4H-SiC (P63mc), P on Si's site next to a vacancy of C, 4H polytype, charge -1, on the C site with 4 Si at 1.89 Å and the Si site with 4 C at 1.89 to 1.90 Å, atom: P with 3 C at 1.86 to 1.88 Å, part of the defect / HSE06 ΔSCF on r²SCAN geometries (remark: such values missed their lab check, which had only other elements) / P 2p core-level binding energy shift relative to substitutional P on the Si site in charge state +1 -2.56 eV
alpha-quartz SiO$_{2}$, pair made of a P atom occupying a Si lattice site and a Mg atom occupying a Si lattice site (P$_\text{Si}$–Mg$_\text{Si}$), charge -1, atom: P with 4 O at 1.47 to 1.56 Å, part of the defect / PBEsol ΔSCF on r²SCAN geometries (remark: such values missed their lab check, which had only other elements) / P 2p core-level binding energy shift relative to substitutional P on the Si site in charge state +1 -2.47 eV
cubic InP (F-43m), As atom occupying an In lattice site (As$_\text{In}$), charge +2, atom: P with 1 As at 2.37 Å and 3 In at 2.65 Å, 2.4 Å from the defect / r²SCAN ΔSCF (remark: such values missed their lab check, which had only other elements; one k-point can split like atoms by about 0.3 eV) / P 2p core-level shift (CLS) referenced to the ideal bulk crystal 1.24 eV / initial-state contribution to the P 2p core-level shift relative to the perfect crystal 1.36 eV / final-state contribution to the P 2p core-level shift relative to the perfect crystal -0.12 eV
β-Si$_{3}$N$_{4}$, pair made of a P atom occupying a Si lattice site and a P atom occupying a Si lattice site (P$_\text{Si}$–P$_\text{Si}$), charge -2, atom: P with 2 N at 1.79 to 1.80 Å and 1 Si at 2.23 Å, part of the defect / PBEsol ΔSCF on r²SCAN geometries (remark: such values missed their lab check, which had only other elements) / P 2p core-level binding energy shift relative to substitutional P on the Si site in charge state +1 -6.17 eV